When Nb substituted at the Pd position in non-crystalline Pd80Si20 (averaged over the different sites) is calculated with r²SCAN (remark: not checked against measurements; a learned potential made the glass; other atoms move most in some hops; some hops end in hardly any well; sites were chosen for an easy hop of the host's atom), the barrier to hop into a neighbouring Pd vacancy is 0.36 eV.